First-principles data

Compound & Symmetry & System & Functional & Remark & Result \\
\hline
Si(111) surface covered with adsorbed bromine & - & reaction H(g) + Br* → HBr(g) (abstraction by a radical) at a surface Si atom, 1.15 nm² simulation cell & rev-vdW-DF2//r2SCAN+rVV10 & not checked against measurements; its electronic state is in doubt & adsorption energy before reaction (negative if bound) -0.67 eV \\
silanol-terminated SiO₂(101) in the α-cristobalite structure, αOH = 4.9 OH/nm² (single silanols only) & - & reaction O-H* + Fe(iPr-amd)2 → O-Fe(iPr-amd)* + HiPr-amd (first ligand exchange; iPr-amd = N,N'-diisopropylacetamidinato), 1.63 nm² simulation cell & transition-state theory on ωB97M-V//r2SCAN+rVV10 & r2SCAN+rVV10 missed its lab check on barriers; the products lie above the transition state & log10 of the rate constant of crossing the barrier in s⁻¹ (from the adsorbed state, 100 °C) 10.1; log10 of the rate constant of crossing the barrier in s⁻¹ (from the adsorbed state, 200 °C) 10.6; log10 of the rate constant of crossing the barrier in s⁻¹ (from the adsorbed state, 300 °C) 11.0; log10 of the rate constant of crossing the barrier in s⁻¹ (from the adsorbed state, 400 °C) 11.2 \\
gaseous Te(SiMe3)2 & - & name: bis(trimethylsilyl)tellurium & G0W0@ωB97X-D3(BJ)//ωB97X-D3(BJ) & - & binding energy of occupied level 1 (counted from the highest, with levels of like energy grouped) 7.7 eV \\
amorphous 2:3:1 indium-gallium-zinc oxide & - & O atom (bonded to 1 In and 2 Ga; 2.21 Å from the defect) at an O vacancy (charge +2; the missing O was bonded to 1 In and 2 Ga; nearest metals Ga at 1.9 Å, Ga at 2.3 Å, In at 2.5 Å, In at 3.0 Å and Ga at 3.2 Å) & r2SCAN & such values missed their lab check; a learned potential made the glass & quadrupole coupling C_Q of ¹⁷O 5.54 MHz; field-gradient asymmetry η 0.62 \\
reaction RuCp2* → Ru(Cp)* + (Cp)* on Ru(10-15) precovered with 8.9 CO per nm² & - & periodic surface cell of 1.69 square nanometres & harmonic transition-state theory on r2SCAN+rVV10//rev-vdW-DF2 & the same calculation in rev-vdW-DF2 missed its lab check on clean surfaces' barriers; the saddle has no imaginary mode on a rigid slab; any barrier to entering the layer is left out; may be too fast, as any rise to the separated fragments isn't counted & log10 of the reaction probability per collision from the gas (300 °C, if the layer doesn't block it) 0.0 \\
SiBrI(ads) → SiBr(ads) + I(ads) on clean Si-terminated ZrSi₂(021), axes c < a < b & - & - & r2SCAN+rVV10//rev-vdW-DF2 & not checked against measurements & reaction energy (each species adsorbed separately) -1.12 eV \\
gas-phase silylation W((CH3)3CN)2(N(CH3)2)2 + SiH4 → W((CH3)3CN)2(N(CH3)2)(SiH3) + HN(CH3)2 & - & - & ωB97X-D3(BJ) & - & activation entropy at 298 K and 1 bar (from separated reactants, singlet path) -149.9 J/(mol K); zero-point contribution to the activation enthalpy (from separated reactants, singlet path) 1.3 kJ/mol \\
the reaction H2O* + I* → HI* + OH* on Si-terminated Mo5Si3(110) & - & - & rev-vdW-DF2 & this method missed its lab check & activation barrier from the separately adsorbed reactants 1.09 eV \\
hydroxylated α-Al₂O₃(0001) surface (15.3 bridging OH nm⁻²) & - & reaction O-Co(C5H5)* + H2O → O-Co(OH)* + CpH (co-reactant's ligand exchange; following O-H* + CoCp2 → O-Co(C5H5)* + CpH; the grafted Co is bonded to one O and two OH of the surface), 1.37 nm² simulation cell & ωB97M-V//r2SCAN+rVV10 & r2SCAN+rVV10 missed its lab check on barriers; a higher saddle may lie on the way; the reference surface isn't in its lowest form; the reference surface relaxed to a lower form; the surface rearranged as it relaxed & activation barrier (from the adsorbed state) 1.37 eV; transition-state energy (relative to the separated reactants) 0.73 eV; reverse barrier (from the adsorbed products) 0.27 eV; overall barrier (largest rise from any state to a later one, desorption included) 1.54 eV \\
ZrN & Fm-3m, #225 & copper atoms randomly occupying zirconium lattice sites, Zr-site fraction 24%, overall site fraction 12.0/100 & PBEsol & the lattice partly rebuilt itself on relaxing; not fully relaxed & shortest distance from Cu to the nearest Cu 2.35 Å; shortest distance from Cu to the nearest Zr 2.65 Å; shortest distance from Cu to the nearest N 1.81 Å; shortest distance from Zr to the nearest Zr 3.06 Å; shortest distance from Zr to the nearest N 2.05 Å; shortest distance from N to the nearest N 2.85 Å \\
single-layer NbOI₂ with the NbOI₂ structure & - & +4% strain along the metal-oxygen chains with the halogen-bridged axis fixed, relaxed starting from the polar phase & LDA & the same calculation in r2SCAN+rVV10 missed its lab check & polar displacement of the metals along the metal-oxygen chain axis 0.188 Å \\
gas-phase Ti(CH₃CH(CH₃)O)4 + HI → Ti(CH₃CH(CH₃)O)3I + CH₃CH(CH₃)OH & - & - & PW6B95-D3(BJ)//ωB97X-D3(BJ) & the same calculation in ωB97M-V missed its lab check on transition metals' reaction enthalpies & reaction enthalpy at 298 K -22.4 kJ/mol \\
restructured C54 TiSi₂(001) with 0.6 S nm⁻² adsorbed on the initially bare surface & - & in-plane supercell area: 1.57 nm2 & r2SCAN+rVV10 & a rebuilt layer, which a real surface needn't reach & number of broken back bonds in the cell 1 \\
amorphous GaZnO_x (Ga/Zn = 1/1) & - & Ga atom (with a share of the trapped electrons; neighbours O at 1.86, 1.97 and 2.11 Å; nearest metal Zn at 2.59 Å; 1.55 Å from the defect) at an O vacancy (charge 0; the missing O was bonded to 2 Ga and 1 Zn; nearest metals Ga at 1.6 Å, Zn at 1.7 Å, Ga at 2.8 Å, Zn at 3.0 Å and Ga at 3.2 Å) & HSE06 on r2SCAN geometries & such values missed their lab check; a learned potential made the glass & quadrupole coupling C_Q of ⁷¹Ga -31.7 MHz; field-gradient asymmetry η 0.65 \\
adsorbed 6-atom Co cluster on the clean hexagonal La₂O₃ (0001) facet & - & lowest-energy geometry found, no chemical reaction with the support & PBEsol & the same calculation in r2SCAN+rVV10 missed its lab check & binding energy per atom against isolated adatoms (positive if bound) 2.28 eV; energy to detach one atom as an isolated adatom 2.82 eV; energy per atom relative to the bulk metal 1.81 eV; binding energy per atom against free atoms (positive if bound) 4.01 eV; energy to split into adsorbed clusters of 4 and 2 atoms 2.69 eV; energy to split into adsorbed clusters of 3 and 3 atoms 2.33 eV \\
uncoated wurtzite-phase ZnO (10-10) & - & ordered monolayer of the carboxylic acid C8H8O2 (R-COOH → RCOO* + H*, R = benzyl, H* on a surface anion), 2.39 molecules/nm², 2 per cell & rev-vdW-DF2 & not checked against measurements & reaction energy per molecule (from the uncoated surface and the gas, negative if favourable) -2.84 eV; reaction energy per area (from the uncoated surface and the gas, negative if favourable) -6.8 eV/nm² \\
hydroxylated monoclinic HfO₂(001) surface (7.6 bridging OH/nm²) & - & surface Hf atom (bonded to 7 O, and to N of the adsorbate; 1.3 Å below the adsorbate-free surface's top heavy atom) beside intact adsorbed N2H4, surface coverage 0.95 nm⁻² & r2SCAN ΔSCF on r2SCAN+rVV10 geometries & its lab check passed, but had no case like this; less sure for a transition metal in a compound & core-level Hf 4f7/2 binding-energy shift (relative to the substrate's own line) 0.23 eV; initial-state part of the Hf 4f7/2 shift (relative to the substrate's own line) 0.10 eV; final-state (screening) part of the Hf 4f7/2 shift (relative to the substrate's own line) 0.13 eV \\
anatase TiO₂ & I4₁/amd, #141 & Ni replacing Ti (Ni_{Ti}), charge +2, spin 1, about C2 symmetry, nucleus: O with 3 Ti at 1.91 to 2.00 Å, 2.72 Å from the atom with the most spin, mean of 2 alike & r2SCAN on HSE06 geometries & a lower, rearranged state exists & quadrupole coupling eQVzz/h of ¹⁷O -1.04 MHz; net spin on the atom (in its Voronoi cell) 0.045 electrons \\
amorphous InGaO_x (In/Ga = 1/2) & - & O atom (bonded to 2 In and 2 Ga; 3.69 Å from the defect) at an O vacancy (charge +2; the missing O was bonded to 1 In and 2 Ga; nearest metals Ga at 2.1 Å, In at 2.1 Å, Ga at 2.2 Å, Ga at 2.6 Å and Ga at 3.4 Å) & LAK on r2SCAN geometries & such values missed their lab check; a learned potential made the glass; the sign means little, as η is near 1 & quadrupole coupling C_Q of ¹⁷O -1.48 MHz \\
amorphous InZnO_x (In/Zn = 1/1) & - & Zn atom (bonded to 4 O; 2.51 Å from the defect) at an O vacancy with one H 4.2 Å away (charge +1; as H on metal; the missing O was bonded to 3 In and 1 Zn; the metals nearest to the vacant site are In at 2.0 Å, In at 2.3 Å, In at 2.5 Å, Zn at 2.6 Å and Zn at 2.6 Å) & HSE06 on r2SCAN geometries & such values missed their lab check; a learned potential made the glass & quadrupole coupling C_Q of ⁶⁷Zn 40.4 MHz \\
amorphous In-Ga-Zn oxide (In:Ga:Zn = 1:3:2) & - & O atom (bonded to 1 Ga and 3 Zn; 2.96 Å from the defect) at interstitial H (charge +1; as a hydroxyl; nearest metals Ga at 2.3 Å, Ga at 2.4 Å, Zn at 2.5 Å, Zn at 2.9 Å and Ga at 3.1 Å) & HSE06 on r2SCAN geometries & such values missed their lab check; a learned potential made the glass; includes a lasting rearrangement of the glass & quadrupole coupling C_Q of ¹⁷O 1.88 MHz \\
16-formula-unit rock-salt MgO supercell with 2 Li_Mg and 2 F_O & - & lowest arrangement found, stress-free, space group Fmmm, pseudocubic axes a ≤ b ≤ c & PBEsol on r2SCAN+rVV10 geometries & not checked against measurements & mean Born effective charge of Mg along a 1.93 e; mean Born effective charge of Mg along b 1.95 e; mean Born effective charge of Mg along c 1.95 e; mean Born effective charge of Li along a 1.13 e; mean Born effective charge of Li along b 1.02 e; mean Born effective charge of Li along c 1.02 e \\
Rh atom inserted into amorphous La₂O₃ & - & charge state 0, averaged over cells & r2SCAN & a learned potential made the glass & Bader charge of Rh (at the start of migration) -0.04 e; net spin moment (at the start of migration) 1 μB; distance from Rh to its nearest atom (at the start of migration) 2.01 Å; strain energy of the glass (at the start of migration) -0.38 eV \\
interstitial Si near the interface of HfO2/SiO2 on Si(001) & - & 1.7 Å into the amorphous SiO2 from interface 2, the first interface of SiO2 with HfO2, bonded to 2 O at charge +2, bonded to 3 O + 1 Si at charge 0 & TASK & one site in one model; includes a wider rearrangement of the stack; the defect moves or rebonds away from this site; not converged with the cell's size; the same calculation in HSE06 missed its lab check & transition level above valence band of Si (+1/0) 0.26 eV \\
V_O in a-In-Hf-Zn-O (In:Hf:Zn = 3:1:2) & - & EF at the CBM, referenced to ½O₂ & HSE06 & a learned potential made the glass; not checked against measurements; some of its traps are shallow in r2SCAN, and may ionise in a larger cell; at some sites another trap is over 1 eV lower & standard deviation over sites of the formation energy (charge 0) 0.73 eV \\
the reaction CH* → C* + H* on Co/Si-terminated CoSi(100) precovered with 15.4 Si per nm² & - & 1.17 nm² cell & RPBE//rev-vdW-DF2 & the surface itself rearranges; the layer rearranges into a higher form than its reference, and a lower one may exist & reverse activation barrier from the separately adsorbed products 1.35 eV \\
GaP & - & Mg–O defect pair (Mg_{Ga}–O_{P}), charge -1, spin 1/2, about Cs symmetry, nucleus: Ga with 4 P at 2.36 to 2.37 Å, 3.9 Å from the atom with the most spin & PBEsol on HSE06 geometries & the isotropic part lacks core polarization & isotropic ⁶⁹Ga hyperfine coupling a 86.3 MHz; axial ⁶⁹Ga hyperfine coupling b (A∥ = a + 2b) 3.94 MHz \\
self-supporting (101)-cut sheet of tetragonal anatase (I41/amd) TiO₂ made up of 6 layers of cations & - & p(2×1), clean surfaces, 1 Be on Ti sites plus 1 O vacancy per 39 Å², dopants one cation layer below the surface & r2SCAN+rVV10 & not checked against measurements & mean effective coordination number of Be 4.0; mean bond length of Be 1.657 Å; mean Bader charge of Be 1.74 e; shortest distance from Be to O vacancy 2.11 Å; mean change in the bond vectors far from the dopants 0.01 Å \\
amorphous In-Ga-Zn oxide (In:Ga:Zn = 5:1:6) & - & Zn atom (bonded to 4 O and 1 H; to 5 O without the defect; 1.93 Å from the defect) at interstitial H (charge -1; as H on metal; nearest metals Zn at 1.7 Å, Zn at 1.9 Å, In at 2.3 Å, Zn at 2.5 Å and Zn at 3.1 Å) & HSE06 on r2SCAN geometries & such values missed their lab check; a learned potential made the glass; usually not the lowest form at this charge; includes a lasting rearrangement of the glass & quadrupole coupling C_Q of ⁶⁷Zn -35.4 MHz \\
gaseous WCl(NH2) & - & name: amidochlorotungsten & binary-encounter-Bethe (BEB) theory on G0W0 levels//ωB97X-D3(BJ) & not checked against measurements; a ground state's spin is unsure & electron-impact ionization rate coefficient (Maxwellian electrons, kT = 2 eV) 8.2e-16 m³/s; electron-impact ionization rate coefficient (Maxwellian electrons, kT = 3 eV) 5.1e-15 m³/s; electron-impact ionization rate coefficient (Maxwellian electrons, kT = 5 eV) 2.6e-14 m³/s; electron-impact ionization rate coefficient (Maxwellian electrons, kT = 10 eV) 1.1e-13 m³/s \\
W substituting for Al at the coincidence interface of Al-terminated θ-CuAl2(001) with Ti(0001) & - & areal solute density 1/1.08 nm⁻², commensurate 3:15 surface cells, θ = 15°, ε(Ti) = 0.1%, -3.6% & r2SCAN & not checked against measurements; an idealized interface, with no sites tried inside the Ti; the partner has distorted; the host has moments that may be an artifact; the interface was relaxed in a higher electronic state; the conductor would break within itself first; the fracture surfaces are metastable & free-surface segregation energy from a substitutional site in bulk CuAl2 (negative if bound) (solute on the Ti fracture surface) 1.52 eV \\
third transition state in the aqueous cleavage of the Si-Si bond of SiH2F-SiH3 (a cluster model of silicon) by water (helped by NH3) & - & 3 further explicit waters, etchant at 1 mol/L, associative path; at this point: H transfer & ωB97M-V/SMD//B3LYP-D4 & - & intrinsic atomic orbital charge on the central Si 1.42 e; intrinsic atomic orbital charge on the leaving Si -0.11 e \\